Calculated properties

DFT (PBE) predicts that a (0001) film of Cu (about 15 Å thick, with Ag for the outermost Cu) has an average nearest-neighbour interatomic distance of 2.563 Å, a thickness t measured between outermost atomic centres of 13.12 Å and a substituent–host nearest-neighbor distance in the film of 2.817 Å.